Calculated properties

Ca2AuO2I (space group R-3m) / DFT-r2SCAN / elastic Debye temperature: 244.1 K
HfNb3N2 (space group P4mm) / DFT-HSE06 / elastic constant C33: 414.0 GPa / elastic constant C44: 101.2 GPa / Poisson's ratio (Hill average): 0.281 / longitudinal speed of sound in a polycrystal: 6.271 km/s / transverse speed of sound in a polycrystal: 3.462 km/s / elastic Debye temperature: 481.2 K
Cd2OSe (space group I-42d) / DFT-HSE06 / lattice constant a: 5.643 Å / lattice constant c: 10.95 Å / density: 6.090 g/cm³ / mean distance to the nearest neighbour: 2.331 Å / shortest distance from O to its first shell of neighbours: 2.224 Å / longest distance from O to its first shell of neighbours: 2.224 Å
C14H4Te12 (space group P-1) / r2SCAN+D3(BJ)-ATM / calculated band gap: 0.35 eV